DFT results

DFT-r2SCAN run on tetragonal KSrAs [P4/nmm, No. 129] finished: CBM effective mass = 0.26 m_e
DFT-PBEsol run on tetragonal Ba2GaNbO6 [P4/mmm, No. 123], -2.4% uniaxial strain parallel to [100] (remark: doubtful) finished: CBM effective mass = 0.41 m_e
DFT-r2SCAN run on monoclinic Cu6V2S4TeSe3 [Cm, No. 8] (remark: doubtful) finished: CBM effective mass = 1.61 m_e
GLLB-SC run on B7As3Sb4 [R3], -1.2% biaxial strain in the (0001) plane finished: CBM effective mass = 0.31 m_e
DFT-r2SCAN run on rhombohedral HgMg3STe3 [R3m, No. 160] finished: CBM effective mass = 0.13 m_e
DFT-HSE06 run on monoclinic indium sulfide [Cc, No. 9], -4.5% uniaxial strain parallel to [010] finished: CBM effective mass = 0.24 m_e
r2SCAN+D3(BJ)-ATM run on C12H8O4S4 [C2221], -1.2% biaxial strain in the (001) plane finished: CBM effective mass = 1.72 m_e
DFT-PBEsol run on orthorhombic ZnGeN2 [Pna21], +2.25% uniaxial strain along [100] finished: CBM effective mass = 0.17 m_e
GLLB-SC run on trigonal B4P3As [P3m1, No. 156] (remark: doubtful) finished: CBM effective mass = 0.32 m_e
r2SCAN+rVV10 run on rhombohedral yttrium oxyiodide [R-3m, No. 166] finished: CBM effective mass = 1.24 m_e
DFT-HSE06 run on MgCd3Te4 [I-42m], +0.75% biaxial strain in the (110) plane finished: CBM effective mass = 0.12 m_e
DFT-r2SCAN run on monoclinic Hf3ZrO8 [Cc, No. 9] finished: CBM effective mass = 0.98 m_e